Computed values

compound	symmetry	system	method	remark	result
Heusler SnRu2Zr	-	(001) in-plane biaxial strain of -0.5%	rev-vdW-DF2	without LO-TO splitting	highest optical phonon frequency at Γ 206 cm^-1
Ti2ZnAl3	R-3m	-	DFT-HSE06	-	bulk modulus B 121 GPa
TiVCN	R3m	at p = 2.5 GPa	DFT-HSE06	-	cell volume per atom 9.0 Å³ per atom
ScTe2	C2/m	-	BEEF-vdW	-	DOS within ~0.4 eV of EF 0.387 states/eV per atom